DFT results

According to LDA, zincblende ZnO with 16.7% Sr cation substitution (stress-free, one quasi-random Zn40Sr8O48 cell) (remark: not checked against measurements) has an energy relative to the wurtzite phase of 27.3 meV per formula unit.